First-principles data

Compound, Symmetry, Case, Functional, Mean separation of the defect's oxygen atom from 2 neighbouring aluminum atoms [Å]
wurtzite AlN, P63mc, "O on N's site next to a vacancy of N, charge -1, Cs symmetry", RPBE at r2SCAN's lattice, 1.832